crystal  symmetry  case  method  remark  result
a-InGaZnO4 obtained at a quenching rate of 270 K ps⁻¹  -  Zn atom (neighbours O at 1.95, 2.01 and 2.04 Å; H at 1.59 Å; nearest metal Zn at 2.71 Å; 1.59 Å from the defect) at interstitial H (charge -1; as H on metal; nearest metals Zn at 1.6 Å, Zn at 2.0 Å, In at 2.7 Å, Ga at 2.8 Å and Zn at 3.1 Å)  LAK ΔSCF on r2SCAN geometries  not checked against measurements; a learned potential made the glass; usually not the lowest form at this charge; includes a lasting rearrangement of the glass; without the cell's charged background, about 0.2 eV higher per unit of positive charge  Zn 2p core-level binding energy shift relative to the Zn average in the defect-free film -0.17 eV
Ge(100) 2×1 with both atoms of every dimer bearing one Cl  -  etch step (*Ge)2(*GeCl)GeCl + HCl(g) → (*Ge)(*GeCl)GeCl2 + *GeH (HCl breaking the Ge-Ge back bond), in-plane supercell area: 1.28 nm2  r2SCAN+rVV10  -  Ge-Cl separation at the saddle point (bond formed in the reaction) 3.02 Å; Ge-H separation at the saddle point (bond formed in the reaction) 1.72 Å; interatomic Cl-H distance in the activated complex (bond cleaved by the reaction) 1.90 Å; Ge-Ge interatomic distance at the saddle point, a bond the reaction breaks 2.90 Å; ω_imag at the TS, lower bound on its absolute value 423 cm⁻¹
RuAl  Pm-3m  free-standing 0.78 nm thick (111) film, 9 atomic layers, both faces Al-terminated, with 6.5 O atoms/nm² adsorbed in an ordered layer on the top face  r2SCAN  not checked against measurements  adsorption energy per O atom relative to ½ O2 (negative = bound, no ZPE) -2.77 eV
gaseous H2NCH2CH2NH2  -  name: ethylenediamine  ωB97X-D3(BJ)  -  lowest NH2 Hirshfeld group charge -0.04 e; most positive NH2 group charge (Hirshfeld) -0.01 e; lowest CH2 Hirshfeld group charge 0.02 e; most positive CH2 group charge (Hirshfeld) 0.04 e
reaction HiPr-amd* → iPr-amd* + H* on Co/Si-terminated CoSi(100)  -  HiPr-amd: N,N'-diisopropylacetamidine, iPr-amd: N,N'-diisopropylacetamidinate  optB88-vdW//rev-vdW-DF2  not checked against measurements  ΔE of reaction with adsorbates at infinite separation -0.37 eV
breakdown of Al(C2H5)2F already adsorbed on Al/Co-terminated CoAl(110) into Al(C2H5)F* and C2H5*  -  -  harmonic transition-state theory on RPBE//rev-vdW-DF2  -  log10(k1/s⁻¹), forward step, T = 200 °C 12.2; log10(k1/s⁻¹), forward step, T = 300 °C 12.2; log10(k1/s⁻¹), forward step, T = 400 °C 12.3; base-10 logarithm of the per-site reverse rate constant in s⁻¹ at 300 °C and unit coverages 7.7; log10 of the fraction of gas-phase collisions with the surface that lead to reaction at 300 °C -2.5
rupture of the Si–O linkage of Si(OH)2F-OH by the F⁻ anion with water as solvent  -  explicit solvation by 3 further H2O, 1 mol dm⁻³ etchant, by an associative mechanism  ωB97M-V/C-PCM//B3LYP-D4  this method missed its lab check  activation free energy at 25 °C (largest rise from the reactants or any earlier minimum) 69.4 kJ mol⁻¹; lg(k/s⁻¹) per bond from Eyring theory at 25 °C and c(etchant) = 1 mol/L 0.6
Bi-doped 4H-SiC (P6₃mc, 1.3×10²¹ cm⁻³, 2.78% of C sites substituted)  -  neutral dopants periodically arranged on hexagonal sites (4 Si neighbors, symmetry 3m), undoped lattice constants from r2SCAN, SOC omitted  r2SCAN  not checked against measurements; another form is close in energy, and other methods may prefer it  energy shift upon doping of the lowest majority-spin level of the split conduction band minimum -0.372 eV; spectral weight of the lowest CBM-derived majority-spin level 54 %; energy change from undoped to doped crystal for the second-lowest majority-spin sublevel of the conduction band minimum -0.014 eV; spectral weight of the second-lowest level into which the conduction band edge splits (majority spin) 34 %
V_N near the Si3N4/Al0.25Ga0.75N interface on the polar faces of Al0.25Ga0.75N  -  3.4 Å into the amorphous Si3N4 from interface 1, the metal face, (0001), of Al0.25Ga0.75N against Si3N4, total charge +2, reaction: H in the N vacancy → the vacancy + H on a nearby anion  HISS + transition-state theory with a kT/h prefactor  one path at one site in one model; not checked against measurements  log₁₀ of the forward reaction rate (s⁻¹) including zero-point energy at 125 °C -8.5; log₁₀ of the forward reaction rate (s⁻¹) including zero-point energy at 400 °C 0.5; decadic logarithm of the ZPVE-corrected rate constant of the reverse reaction in s⁻¹ at 125 °C -11.2; decadic logarithm of the ZPVE-corrected rate constant of the reverse reaction in s⁻¹ at 400 °C -1.1
aqueous-phase silicon–nitrogen bond scission by two HF in silicon nitride modeled as the Si(OH)3-N(SiH3)2 cluster  -  1 M pre-complexed etchant, +3 explicit H2O, associative route  ωB97M-V/SMD//B3LYP-D4  this method missed its lab check; ωB97M-V's Si-N barriers are far below those from measured etch rates  gas-phase electronic energy component of the Gibbs free energy of activation at 25 °C 32.7 kJ mol⁻¹; ΔΔG‡_solv (continuum model, 25 °C) -42.1 kJ mol⁻¹; contribution of the zero-point energy change to the free energy of activation at 25 °C 14.6 kJ mol⁻¹; thermal enthalpy correction to ΔG‡ (excluding ZPE) at 25 °C -2.2 kJ mol⁻¹; −TΔS‡ at 25 °C 59.8 kJ mol⁻¹
β-trisilicon tetranitride  -  germanium incorporated on the nitrogen sublattice (GeN), -2 charge state, spin-1/2, at the N site with 3 Si neighbors at an average distance of 1.74 Å, near-Cs symmetry  DD-PBE0 on HSE06 geometries  this charge is never the stable one  total spin population on the Ge atoms 0.00 electrons; total spin population on the N atoms 0.37 electrons; total spin population on the Si atoms 0.62 electrons
gas-phase reaction Zr(OMe)3(OiPr) → Zr(OMe)2(OiPr) + OMe  -  -  PBE0-D3(BJ)  not checked against measurements  bond dissociation energy at 298 K (as an enthalpy) 447.8 kJ mol⁻¹; entropy of reaction at 298 K and 1 bar 180 J/(mol K)
a-GaZnO (Ga:Zn = 1:1)  -  O atom (bonded to 2 Ga and 1 Zn at 1.86 to 1.96 Å) (the lower in coupling of 2 such), pristine structure from quench run 1  LAK on r2SCAN geometries  such values missed their lab check; a learned potential made the glass  ¹⁷O quadrupole coupling constant (C_Q) 5.66 MHz
rutile TiO2  -  (110) film clamped to the lattice of IrO2, space group Cmm2, the ideal rutile cell's axes a ≤ b  r2SCAN+rVV10  this method missed its lab check; the cell is polar, so this may be a frozen ferroelectric's response; r2SCAN+rVV10 missed a lab check of how strain shifts anatase's soft mode; undoped rutile TiO2 comes out much too soft  ω_soft (E ∥ a) 166 cm⁻¹; soft-mode wavenumber along b 166 cm⁻¹; wavenumber of the soft transverse optical phonon polarised along c 251 cm⁻¹; soft-mode fraction of the ionic dielectric constant along a 0.48; relative weight of the soft mode in the phonon part of the permittivity (E ∥ b) 0.48; soft-mode fraction of the ionic dielectric constant along c 0.92
clean (110) facet of W  -  bis(ethylcyclopentadienyl)ruthenium adsorbed on a full inhibitor layer of butanal (bound by butanal → C4H7O* + ½ H2; 4.0 per nm²), 10 Pa gas pressure, 1.48 nm² cell  transition-state theory on rev-vdW-DF2//r2SCAN+rVV10  not checked against measurements; with estimated vibrations  lg θeq for molecular adsorption at 250 °C, with no reactions considered -9.7
Rh_W substitutional defect in amorphous Ta40W35Si25  -  mean value over the sites sampled  PBEsol on r2SCAN geometries  not checked against measurements; a learned potential made the glass; only 2 sites gave a value; sites were chosen for an easy hop of the host's atom  defect-pair binding energy with a neighbouring V_W (positive: attractive, negative: repulsive) 0.21 eV; jump barrier into an adjacent tungsten vacancy 1.20 eV; ΔEa vs W self-diffusion, vacancy hop (barrier difference − binding) -0.50 eV
the reaction RuO(dmbd)* → Ru(dmbd)* + O* on Ru(0001)  -  dmbd: 2,3-dimethylbutadiene  RPBE//rev-vdW-DF2  -  activation barrier relative to the adsorbed reactant 0.02 eV
a-In–Ga–Zn–O with cation ratio In:Ga:Zn = 4:1:1  -  Ga atom (bonded to 5 O; 3.60 Å from the defect) at interstitial H (charge -1; as H on metal; nearest metals In at 1.8 Å, In at 2.1 Å, Zn at 2.2 Å, Zn at 2.8 Å and Ga at 3.0 Å)  r2SCAN  not checked against measurements; a learned potential made the glass; the structure isn't a minimum in HSE06; usually not the lowest form at this charge; without the cell's charged background, about 0.2 eV higher per unit of positive charge; with the core hole its sign may differ  initial-state chemical shift of the Ga 1s binding energy from its mean in the defect-free film -0.06 eV; initial-state Ga 1s core-level binding energy shift relative to the same atom in the defect-free structure -0.03 eV
gas-phase dissociation TiCl3(StBu)⁺ → TiCl3⁺ + StBu  -  -  ωB97M-V//ωB97X-D3(BJ)  not checked against measurements; the ion is at best metastable  fragmentation energy at 0 K 2.72 eV
Cu3Al  Pmmn  interstitial Al, with the a axis shorter than b  LAK + defect scattering theory  not checked against measurements; may not be converged with the cell's size; a host atom left its site as it relaxed; may depend on the cell's size; another form has nearly the same energy  average residual resistivity per at.% over crystal directions, dilute limit 8.61 μΩ cm per at.%
an isolated pair of neutral B and Ge atoms  -  lowest electronic state found, the interaction energy over the bare nuclei's repulsion  scalar-relativistic r2SCAN  not checked against measurements  screening function χ at an internuclear separation of 1.4 Å 0.00133; screening function χ at an internuclear separation of 1.5 Å 1.92e-06; screening function χ at an internuclear separation of 1.6 Å -0.00109
perovskite-type SrTiO3 in which calcium replaces 4 of the strontium atoms in 8 formula units  -  one quasi-random cell, stress-free, space group Pmm2, pseudocubic axes a ≤ b ≤ c, single domain at 0 K and fixed strain  PBEsol  the same calculation in r2SCAN+rVV10 missed its lab check; the perovskite cell's tilts and polarity may come from its cation order; the cell is polar, so this may be a frozen ferroelectric's response; omits the quantum motion that keeps real SrTiO3 non-polar  differential permittivity along b averaged over fields from −1 to +1 MV/cm 184; change in polarization along b on applying 1 MV/cm 16.22 μC cm⁻²; stored energy density U under an electric field of 1 MV/cm along b 6.23 J/cm³
anatase TiO2(101) without adsorbates  -  reaction Ti(HCOO)* + HCOOH(g) → Ti(HCOO)2* + H* (on O) at a top Ti atom (originally bonded to 5 O), in-plane supercell area: 1.55 nm2  RPBE//r2SCAN+rVV10  not checked against measurements; a state may be metastable  reaction energy of the ligand's uptake 0.09 eV
F-covered Mo(110) (0.9 F atoms per nm² on the terrace)  -  etch step *MoO + *F → MoOF(g) (the Mo is an adatom, and takes F from the terrace), in-plane supercell area: 1.12 nm2  r2SCAN+rVV10  the open-shell product is less sure  ZPVE correction to the reaction energy to the isolated products -0.04 eV